DFT results

[r²SCAN] Ti5As3 (Pnma), (021) surface: surface energy γ = 1.52 J m⁻²
[r²SCAN] AgMgGaTe3 (Cm), (112) surface: surface energy γ = 0.31 J m⁻²